compound & symmetry & functional & result \\
\hline
K2Be(SO4)2·2H2O & P21/c & DFT (r2SCAN) & EFG V$_{zz}$ (Be) -0.077 ×10²¹ V/m²; η$_{Q}$(Be) 0.61; abs(C$_{Q}$) for Be 0.099 MHz; highest nuclear quadrupole resonance frequency of beryllium 0.052 MHz \\
monoclinic Sr$_{2}$CuAg$_{2}$ & C2/m & DFT (r2SCAN) & shortest Cu–Ag bond length 2.60 Å; shortest Sr–Ag bond length 3.21 Å; shortest Sr–Cu bond length 3.26 Å \\
monoclinic Li$_{4}$CrU$_{3}$S$_{8}$ & C2/m & DFT (r2SCAN) & bulk resistivity times mean free path along the axis where the product is largest 978 ×10⁻¹⁶ Ω m²; transport spin polarization 100 % \\
cubic ScCoRuIn & F$\bar{4}$3m & DFT (r2SCAN) & imaginary part of the dielectric constant due to interband transitions at 3 eV 13; imaginary part of the dielectric constant due to interband transitions at 5 eV 7.7 \\
triclinic C$_{8}$H$_{8}$Cl$_{2}$N$_{4}$Pd & P$\bar{1}$ & r²SCAN+rVV10 & mean atoms-in-molecules (AIM) basin volume for Pd 18.6 Å³; mean atoms-in-molecules (AIM) basin volume for C 10.4 Å³; mean atoms-in-molecules (AIM) basin volume for N 12.3 Å³; mean atoms-in-molecules (AIM) basin volume for H 5.6 Å³; mean atoms-in-molecules (AIM) basin volume for Cl 30.7 Å³ \\
PbHgPaBr6 & P-31c & r²SCAN+rVV10 shifted to the HSE06 gap & ordinary index n$_{o}$ at 589 nm (E ⊥ c) 1.99; refractive index along the c axis at 589 nm 1.94 \\
hexagonal ScTe & P6$_{3}$/mmc & DFT (r2SCAN) & reflectance at a wavelength of 450 nm 21 %; reflectance at a wavelength of 550 nm 18 %; reflectance at a wavelength of 633 nm 42 %; reflectance at a wavelength of 650 nm 49 % \\
orthorhombic YFe$_{2}$AlC & Cmcm & DFT (r2SCAN) & cell volume per atom 14.3 Å³/atom \\